Simulation summary

crystal & symmetry & method & CIE L* & color coordinate a* & color parameter b* & CIELAB chroma \\
\hline
YHfCu2Ga2 & P-6m2, #187 & r2SCAN & 73 & 2 & 6 & 6 \\
Sr2CaPd2Pt7 & R-3m, #166 & r2SCAN & 83 & -2 & 6 & 7 \\
Ag5Al3 & P-1, #2 & r2SCAN & 88 & 0.00 & 1 & 1 \\
Ba5GeSi2 & I4/mcm & r2SCAN & 73 & -4 & 9 & 9 \\
SrCaAg2 & Amm2, #38 & r2SCAN & 85 & 0.00 & 2 & 2 \\
Y6Zn5Sn & Cmmm, #65 & r2SCAN & 78 & 0.00 & 1 & 1 \\
Zr3Co2RhGa3 & P-62m, #189 & r2SCAN & 79 & -1 & 2 & 2 \\
HfPdAu4 & C2/m, #12 & r2SCAN & 77 & 1 & 4 & 4 \\
Rh6SnSb & Fm-3m, #225 & r2SCAN & 83 & 0.00 & -2 & 2 \\
YAgGa6 & P4/mmm, #123 & r2SCAN & 83 & 1 & -3 & 3 \\
Ca2PdIn8 & P4/mmm & r2SCAN & 90 & 0.00 & 1 & 1 \\
Hf4SnC2P & P-6m2, #187 & r2SCAN & 78 & 1 & 6 & 6 \\
BaMgInAl2 & Imm2, #44 & r2SCAN & 80 & 3 & -3 & 4 \\
Zr2Ni2Rh4B & I4/mmm, #139 & r2SCAN & 79 & -1 & -1 & 2 \\
Ti4Ge2CO & P-3m1, #164 & r2SCAN & 78 & 0.00 & 4 & 4 \\
HfTa2Si2 & P4/mbm & r2SCAN & 78 & -1 & 5 & 5 \\
Ti4Mn3Ru & P4/mmm, #123 & r2SCAN & 76 & 1 & 0.00 & 1 \\
Ba2La2Bi2P & I4/mmm & r2SCAN+rVV10 & 68 & -4 & 2 & 4 \\
Sc2MgNi2 & P4/mbm & r2SCAN & 78 & 4 & 0.00 & 4 \\
Y2Ni5Cu5 & Pmmm, #47 & r2SCAN & 82 & 3 & 3 & 4 \\
ZrAu6Al2 & P-3m1, #164 & r2SCAN & 77 & 2 & 1 & 2 \\
Zr4Zn3Al & P4/mmm, #123 & r2SCAN & 77 & 3 & -2 & 3 \\
Y2Au8Ga & Immm & r2SCAN & 84 & -1 & 6 & 6 \\
HfTa2Mo & Immm, #71 & r2SCAN & 76 & 3 & 2 & 3 \\
YFe3Ge2 & P6_3/mmc, #194 & r2SCAN & 77 & 2 & 7 & 7 \\
Hf2RhPt & Cmcm & r2SCAN & 74 & 3 & 4 & 5 \\
L10 PdPt & - & r2SCAN & 90 & 1 & 4 & 4 \\
ScAsTe & P4/nmm & r2SCAN & 74 & -3 & 2 & 4 \\
YMgAg4Al2 & R-3m, #166 & r2SCAN & 77 & 10 & 2 & 10 \\
Ba2Au4Ge5 & Fmmm, #69 & r2SCAN & 80 & 4 & 8 & 8 \\
MgPt2AuO6 & Cmmm, #65 & r2SCAN & 58 & -3 & -6 & 7 \\
Sr2Au3GaSn4 & P-4m2 & r2SCAN & 78 & 2 & 3 & 3 \\